| formula | space group | case | method | result |
|---|---|---|---|---|
| ditantalum carbide(10-10) surface | P-3m1, No. 164 | - | r2SCAN | work function 4.24 eV |
| AlZnSbSe(11-20) surface | R3m, No. 160 | slab: large | the study of adsorption in HSE06+D4 (starting from r²SCAN's structures) | CO adsorption energy (HSE06+D4) -0.63 eV |